{"formula": "tetragonal Rh5Y4Sr", "sg": "P4/mmm, #123", "case": "(110) facet, t_film = 7.2 Å", "xc": "HSE", "WF [eV]": 3.54}
{"formula": "tetragonal AuNbTi", "sg": "P4/nmm, #129", "case": "(001) facet, t_film = 9.2 Å", "xc": "r²SCAN", "surface energy γ [J m⁻²]": 1.52}
{"formula": "trigonal MgCa2BaSi2O8", "sg": "P-3, #147", "xc": "DFT-LDA", "remark": "doubtful", "harmonic mean of the directional hole effective masses [m_0]": 3.474}
{"formula": "hexagonal GaAg3Au3", "sg": "P6_3/m, #176", "case": "point defect Ge_Ga, site fraction 1/4", "xc": "BEEF-vdW", "density of states within about 0.4 eV of the Fermi energy [states/eV per atom]": 0.297}
{"formula": "tetragonal ordered Hf0.75Zr0.25Fe", "sg": "P4/mmm, #123", "case": "(110) facet, t_film = 11.0 Å", "xc": "MACE-MPA-0 (machine-learned potential)", "surface energy γ [J m⁻²]": 1.89}
{"formula": "tetragonal ordered Ta0.75Nb0.25Ni", "sg": "I4mm, #107", "xc": "MACE-MPA-0 (machine-learned potential)", "arithmetic mean of the Voigt and Reuss shear moduli [GPa]": 61.88, "E_VRH [GPa]": 164.2, "highest Gamma-point phonon wavenumber of the calculated cell [cm-1]": 154.3, "mixing enthalpy with respect to P4/nmm TaNi and P4/nmm NbNi [meV per atom]": -5.473, "Poisson's ratio (Voigt–Reuss–Hill average)": 0.327, "speed of sound (longitudinal, polycrystalline) [km/s]": 4.396}
{"formula": "tetragonal Ag4RhSc5", "sg": "P4/mmm, #123", "case": "point defect Ta_Sc (next to 8 Ag), site fraction 1/20", "xc": "r2SCAN+D3(BJ)", "density of states within about 0.4 eV of the Fermi energy [states/eV per atom]": 0.791}
{"formula": "MgGa12", "sg": "Im-3", "xc": "PET-OMat-S (machine-learned potential)", "formation energy per atom [eV atom⁻¹]": 0.00}